When orthorhombic Al₄As₃P (Amm2) is calculated with PBEsol+SOC, the calculated minimum vertical band gap is 1.242 eV.
We ran PET-MAD-S 1.6 (machine-learned potential) on tetragonal N₃Ti₂Zr (I4/mmm) ((001) plane strained biaxially by +1%) and found that its strain energy is 3.700 meV atom⁻¹ and its average in-plane stress (tensile positive) is 5.481 GPa.
We ran MACE-MPA-0 (machine-learned potential) on WV3O8 (Cmmm) and found that its cell volume per atom is 11 Å³/atom.
When HfZr3N4 (C2/m) (-2% uniaxial strain along [100]) is calculated with r2SCAN, the distance from Zr to its farthest first-shell neighbor is 2.311 Å and the average transverse strain is 0.589 %.
We ran PBEsol on B2 GaNi (Pm-3m) ((110) plane strained biaxially by -3%) (remark: without LO-TO splitting) and found that its highest optical phonon frequency at Γ is 270 1/cm.
We ran r2SCAN on tetragonal Hf₂KLaO₆ (I-42m) and found that its cell volume per atom is 14 Å³/atom.
When orthorhombic HfO₆Sr₂Ti (Pmm2) (+1.5% uniaxial strain parallel to [100]) is calculated with PBEsol, the cell volume per atom is 13 Å³/atom.
We ran r2SCAN+rVV10 on monoclinic GeSi₃ (C2/m) (-1.5% uniaxial strain parallel to [100]) and found that its calculated minimum vertical band gap is 1.067 eV.
We ran PET-OMat-S (machine-learned potential) on hexagonal AlCCrTi (P6₃mc) and found that its Voigt–Reuss–Hill shear modulus is 108.6 GPa, its VRH-averaged elastic modulus E is 259.1 GPa, its C11 is 274.9 GPa, its C12 is 55.96 GPa, its C13 is 85.65 GPa and its C33 is 262.2 GPa.
When rhombohedral magnesium metagermanate (MgGeO₃) (R32) is calculated with SevenNet-0+D3(BJ) (machine-learned potential), the heat of formation is -2.2 eV/atom. Experimentally, MgGeO3 (phase not stated) has a formation enthalpy of -1208.3 kJ/mol, or -2.5046 eV/atom (298 K).
We ran r2SCAN on tetragonal GeO₄Si (P-42₁m) (remark: doubtful: it includes the strain energy of another functional's geometry) and found that its heat of formation is -2.4 eV/atom.
When Ta3VO10 (Pm) (+2% uniaxial strain along [100]) is calculated with r2SCAN, the lattice constant a is 3.974 Å, the length of lattice vector b is 3.784 Å, the c-axis length is 12.64 Å, the crystal density is 6.587 g/cm^3, the average nearest-neighbor distance is 1.834 Å and the shortest center-to-vertex distance in the V coordination polyhedron is 1.599 Å.
When rock-salt HfC (Fm-3m) (+1.5% uniaxial strain along [001]) is calculated with SevenNet-l3i5 (machine-learned potential) (remark: without LO-TO splitting), the highest optical phonon frequency at Γ is 322 1/cm.
When Zr3N2O3 (Cmcm) is calculated with PBE0@PBE, the calculated bandgap is 5.0 eV.
When orthorhombic AsGa₃P₂ (C222₁) is calculated with MACE-MPA-0 (machine-learned potential), the cell volume per atom is 22 Å³/atom.
When TaTiO4 (P-421m) is calculated with PBE, the magnetic moment per atom is 0.2 μB/atom.